Within ωB97X-D3(BJ), gaseous RhCp(CO)(NMe3) (name: carbonyl(cyclopentadienyl)(trimethylamine)rhodium) is found to have a shortest Rh-C distance (center to ligand) of 1.820 Å, a longest Rh-C distance (center to ligand) of 2.321 Å, a Rh-N distance of 2.171 Å, a C-Rh-Cp angle of 136 degrees, a C-Rh-N angle of 91 degrees and a Cp-Rh-N angle of 133 degrees.

Within PBE0-D3(BJ), gaseous Rh(allyl)(C2H4)2 is found to have a shortest Rh-C distance (centre to ligand) of 2.125 Å, a longest Rh-C distance (centre to ligand) of 2.169 Å, an intrinsic atomic orbital charge on the central Rh of 0.53 e and a Bader charge on the central Rh of 0.39 e.

Within PBE0-D3(BJ), gaseous Rh(allyl)(chd) (chd: 1,3-cyclohexadiene) is found to have a shortest Rh-C distance (centre to ligand) of 2.102 Å, a longest Rh-C distance (centre to ligand) of 2.172 Å, an intrinsic atomic orbital charge on the central Rh of 0.49 e and a Bader charge on the central Rh of 0.37 e.

gaseous Rh(EtCp) (name: (ethylcyclopentadienyl)rhodium) was studied in ωB97X-D3(BJ), where its shortest Rh-C distance (center to ligand) equals 2.246 Å and its longest Rh-C distance (center to ligand) equals 2.256 Å.

Within ωB97X-D3(BJ), gaseous RhCp(NH3)⁻ (doublet, rearranged, anion of: ammine(cyclopentadienyl)rhodium) (remark: the ion is at best metastable) is found to have a shortest Rh-C distance of 2.240 Å and a Rh-N distance of 2.134 Å.

gaseous RhCp(C2H4)2⁻ (doublet, anion of: (cyclopentadienyl)bis(ethylene)rhodium) was studied in ωB97X-D3(BJ) (remark: the ion is at best metastable), where its shortest Rh-C distance (center to ligand) equals 2.080 Å, its longest Rh-C distance (center to ligand) equals 2.684 Å, its C2H4-Rh-C2H4 angle equals 101 degrees, its smallest C2H4-Rh-Cp angle equals 129 degrees and its largest C2H4-Rh-Cp angle equals 130 degrees.

Within r2SCAN+rVV10, Rh(111) under a methylated silica monolayer that faces it with 2 methyl groups and 2 hydroxyl groups per Si8O12 cell (a model of a low-k dielectric) (remark: an idealized interface) is found to have a shortest Rh-C distance of 3.20 Å, a shortest Rh-H distance of 2.35 Å, a shortest Rh-O distance of 2.36 Å, a shortest Rh-Si distance of 3.87 Å, a work function including the monolayer's own dipole of 3.85 eV and a Bader charge of the monolayer per cell of -0.07 e.

gaseous RhMe(CO)3⁺ (doublet, cation of: tricarbonyl(methyl)rhodium) was studied in ωB97X-D3(BJ), where its shortest Rh-C distance (center to ligand) equals 1.991 Å, its longest Rh-C distance (center to ligand) equals 2.098 Å, its smallest C-Rh-C angle equals 84 degrees and its largest C-Rh-C angle equals 179 degrees.

Within ωB97X-D3(BJ), gaseous Rh(MeCp)(C2H4)⁻ (doublet, anion of: (ethylene)(methylcyclopentadienyl)rhodium) is found to have a shortest Rh-C distance (center to ligand) of 2.068 Å, a longest Rh-C distance (center to ligand) of 2.325 Å and a C2H4-Rh-MeCp angle of 160 degrees.

gaseous RhCp(chd) (chd: 1,3-cyclohexadiene) was studied in PBE0-D3(BJ), where its shortest Rh-C distance (centre to ligand) equals 2.087 Å, its longest Rh-C distance (centre to ligand) equals 2.275 Å, its intrinsic atomic orbital charge on the central Rh equals 0.69 e and its Bader charge on the central Rh equals 0.47 e.

Within ωB97X-D3(BJ), gaseous RhMe(CO)⁺ (doublet, cation of: carbonyl(methyl)rhodium) is found to have a shortest Rh-C distance (center to ligand) of 1.882 Å, a longest Rh-C distance (center to ligand) of 1.990 Å and a C-Rh-C angle of 90 degrees.

Within ωB97X-D3(BJ), gaseous Rh(C5Me5)(CO)2 (name: dicarbonyl(pentamethylcyclopentadienyl)rhodium) is found to have a shortest Rh-C distance (center to ligand) of 1.867 Å, a longest Rh-C distance (center to ligand) of 2.280 Å, a C-Rh-C angle of 92 degrees and a C-Rh-C5Me5 angle of 134 degrees.